{"formula": "Ge", "case": "Al_Ge-O_i associate, at the measured lattice, charge -1, Cs symmetry, local vibrational mode: the highest of 4, shared by the defect's Al and O", "xc": "HSE06", "harmonic wavenumber for a supercell of 64 lattice sites with single-k-point sampling [1/cm]": 968}